DFT results

When GaS 4-layer slab, AbbA/BccB/CbbC/AccA stacking (stacking notation starts at the bottom, capitals mark anions) is calculated with HSE06 on r2SCAN+rVV10 geometries (remark: not checked against measurements), the share of the conduction band minimum on layer 1 from the bottom is 9 %, the share of the conduction band minimum on layer 2 from the bottom is 41 %, the share of the conduction band minimum on layer 3 from the bottom is 41 % and the share of the conduction band minimum on layer 4 from the bottom is 9 %.